Formula; Symmetry; Case; Theory; Result
tetragonal Cu₃AsS₄; I4̄2m, tetragonal; As-site Ga, substituted fraction x = 1/5; DFT-HSE06; DOS within ~0.4 eV of EF 0.306 states/eV per atom
FeNi5W2; I4/mmm; -; DFT-r2SCAN; volume per atom 11.6 Å^3/atom